Compound	Symmetry	Method	Remark	Formation enthalpy [eV per atom]
BePbPSb	#9	PET-MAD-S 1.6 (machine-learned potential)	-	0.00
NbWS$_2$Se$_2$	#6	HSE06+D3(BJ)	doubtful: it includes the strain energy of another functional's geometry	-0.92
CaYSe2	P4/mmm	AM05	-	-1.98
SnCdTeSe	P4/mmm	HSE	doubtful: it includes the strain energy of another functional's geometry	-0.36
Al3Se2S	Immm	GGA-PBEsol	-	-0.49
MgTi$_3$Ir$_4$	#166	vdW-DF-C09	doubtful: it includes the strain energy of another functional's geometry	-0.80
Ca$_4$Ni$_4$Si$_3$Ge	#146	r²SCAN	-	-0.58
Ni3PdSn3	Cm	HSE	-	-0.23